Calculated properties

Within transition-state theory on rev-vdW-DF2//r²SCAN+rVV10, the reaction O-H* + CoCp(CO)2 → O-Co(CO)2* + CpH (CoCp(CO)2 = dicarbonyl(cyclopentadienyl)cobalt) at a full inhibitor layer of bis(dimethylamino)dimethylsilane (bound by SiMe2(NMe2)2 + H* → SiC4H12N* + C2H7N; 0.7 per nm²) on methylated amorphous SiO2 (a model of SiOCH), with 2.8 Si-CH3 and 1.4 OH per nm² (1.45 nm² cell, gas at 10 Pa) (remark: not checked against measurements; one patch of a glass that a learned potential made; the slab may have a lower form; with estimated vibrations) is found to have a log10 of the rate constant of the reaction from the adsorbed state in s⁻¹ (250 °C) of -5.9.
thermal Ru ALD on Ru(0001) (Ru(CH2CHCH2)2(COD)/purge/O3/purge) (doses: 10 Pa for 2 s then 100 Pa for 10 s, with 5 s purges, cod: 1,5-cyclooctadiene) was studied in a mean-field microkinetic model on optB88-vdW//rev-vdW-DF2 (worse than guessing on published processes) (remark: this model missed its lab check; the model has no sink for the precursor's carbon, so any that stays limits growth; self-limited growth; the cycles swing, perhaps falsely, and their mean is taken), where its net Ru growth per cycle (400 °C) equals 0.61 atoms/nm².
An O atom (bonded to 1 In, 2 Ga and 1 Zn; 2.54 Å from the defect) at an O vacancy holding two H (charge 0; as two H on metals; the missing O was bonded to 3 In and 1 Zn; nearest metals Zn at 1.9 Å, In at 2.2 Å, In at 2.2 Å, In at 2.3 Å and Ga at 3.1 Å) in a-InGaZnO4 cooled at a rate of 3 × 10¹² K/s was studied in HSE06 on r²SCAN geometries (remark: such values missed their lab check; a learned potential made the glass), where its quadrupole coupling C_Q of ¹⁷O equals 2.98 MHz.
Within r²SCAN ΔSCF on r²SCAN+rVV10 geometries, a surface O atom (bonded to 2 Hf, and to Hf of the adsorbate; 0.6 Å below the adsorbate-free surface's top heavy atom) beside the adsorbed product of the step O-H* + HfBr4 → O-HfBr3* + HBr on hydroxylated monoclinic HfO2(-111), with 2.3 terminal OH and 2.3 bridging OH per nm² (coverage 0.76 per nm²) (remark: its lab check passed, but had no case like this; the product may have lower forms) is found to have a core-level O 1s binding energy (from the vacuum level of the adsorbate-free surface, calibrated to one measured line) of 535.07 eV, a core-level O 1s binding-energy shift (relative to the substrate's own line) of -0.14 eV, an initial-state part of the O 1s shift (relative to the substrate's own line) of -0.13 eV and a final-state (screening) part of the O 1s shift (relative to the substrate's own line) of -0.01 eV.
Within DFT-PBEsol, Si-vacancy-assisted migration of Si-site Sn in silicon (Si) (path: the lowest for long-range travel, charge -1) (remark: the same calculation in r2SCAN missed its lab check) is found to have a lowest principal value of the saddle's elastic dipole less the ground state's orientation average (positive if it expands the crystal) of -13.2 eV, a middle principal value of the saddle's elastic dipole less the ground state's orientation average (positive if it expands the crystal) of -0.3 eV and a highest principal value of the saddle's elastic dipole less the ground state's orientation average (positive if it expands the crystal) of 5.4 eV.
Within optB88-vdW//rev-vdW-DF2, CH3CCC(CH3)O on Mo(110) (remark: the same calculation in rev-vdW-DF2 missed its lab check) is found to have an adsorption energy (negative if bound) of -4.81 eV and a formation energy (against CH4(g), H2O(g) and H2(g)) of 2.53 eV.
Within ωB97X-D3(BJ), gaseous RhCp(NCMe)⁺ (doublet, cation of: (acetonitrile)(cyclopentadienyl)rhodium) is found to have a zero-point energy of 3.597 eV.
Within DFT (r2SCAN), interstitial H in amorphous Ga2O3 (charge -1, as a hydroxyl whose O is bonded to Ga at 1.92 Å, Ga at 1.96 Å, with the next O 1.86 Å from H) (remark: a learned potential made the glass; this method's wavenumbers just missed their lab check) is found to have a harmonic O-H stretch wavenumber of 3488 cm-1, a O-H bond length of 0.978 Å and a Bader charge of H of 0.64 e.